Computed values

| compound | symmetry | case | theory | remark | result |
|---|---|---|---|---|---|
| TaN | P-6m2 | Bi on Ta's site | DFT-r2SCAN | - | Bader charge on Bi 0.83 e; local magnetic moment on Bi 0 μB; defect relaxation volume 8.3 Å³; nearest Bi–N separation 2.41 angstrom; nearest Bi–Ta separation 2.92 angstrom |
| Bi at an Ni site in a-Ni50Ta50 | - | mean over sites | DFT-r2SCAN | a learned potential made the glass | Bader charge of Bi -0.49 e; VB(Bi) 20.9 Å³; magnetic moment of Bi 0 μB; shortest interatomic distance from Bi 2.47 angstrom |